Simulation summary

Sc2InAlN4 [P4mm] by HLE17 (remark: doubtful) => hole eff. mass (directional harmonic avg.) 0.755 m₀
monoclinic SrCaSnPbTe₄ [P2/m, #10], +2% uniaxial strain along [010] by DFT (r2SCAN) => hole eff. mass (directional harmonic avg.) 0.302 m₀
AlNbO4 [P21212] by DFT (r2SCAN) => hole eff. mass (directional harmonic avg.) 1.562 m₀
cubic Pb₂AlNbO₆ [Fm-3m, #225], +2.4% uniaxial strain along [110] by DFT-PBEsol => hole eff. mass (directional harmonic avg.) 0.401 m₀, strain energy E_s 4.980 meV per atom, applied uniaxial stress (σ > 0 for tension) 5.743 GPa
cinnabar-type HgSe [P3221] by optB88-vdW => hole eff. mass (directional harmonic avg.) 2.786 m₀; vs observed: HgSe (zinc blende, F-43m): hole mass 0.78 m_e (single value)
triclinic C₂₈H₁₂F₄N₄O₂S₂ [P-1, #2], at 2 GPa by rVV10 (remark: doubtful: the gap is so narrow that the bands may be inverted) => hole eff. mass (directional harmonic avg.) 0.943 m₀
tetragonal Li₂MgCdAs₂ [P-4m2, #115] by rMGGAC => hole eff. mass (directional harmonic avg.) 0.324 m₀
monoclinic CAsF₅N₂OTe₂ [P2₁/c, #14] by r²SCAN+D3(BJ) (remark: doubtful) => hole eff. mass (directional harmonic avg.) 3.411 m₀